{"formula": "KTlPb2Br6", "sg": "R3", "xc": "r²SCAN shifted to the HSE06 gap + spin-orbit coupling", "refractive index at long wavelengths": 2.14, "electronic permittivity": 4.57, "refractive index at 589 nm": 2.37, "birefringence at long wavelengths": 0.047, "birefringence at 589 nm": 0.073, "onset of direct absorption at 1 per μm [eV]": 2.18}
{"formula": "BaBi2S4", "sg": "Cmcm", "xc": "r²SCAN+rVV10 shifted to the HSE06 gap", "refractive index at long wavelengths": 3.16, "electronic permittivity": 9.99, "refractive index at 589 nm": 3.76, "birefringence at long wavelengths": 0.234, "birefringence at 589 nm": 0.640, "onset of direct absorption at 1 per μm [eV]": 1.69}
{"formula": "K3Pr(PO4)2", "sg": "P21/m", "xc": "r²SCAN shifted to the HSE06 gap", "refractive index at long wavelengths": 1.65, "electronic permittivity": 2.71, "refractive index at 589 nm": 1.66, "birefringence at long wavelengths": 0.010, "birefringence at 589 nm": 0.011, "Abbe number": 67}
{"formula": "SrCa2Sc6O12", "sg": "P-3", "xc": "r²SCAN shifted to the HSE06 gap", "refractive index at long wavelengths": 1.98, "electronic permittivity": 3.91, "refractive index at 589 nm": 2.02, "birefringence at long wavelengths": 0.032, "birefringence at 589 nm": 0.034, "Abbe number": 39}